DFT results

Q: What does HISS give for the (100) face of tetragonal CdHg2Zn2Te5 (I-4m2, #119) (6.7 Å thick film)?
A: The EA is 3.69 eV.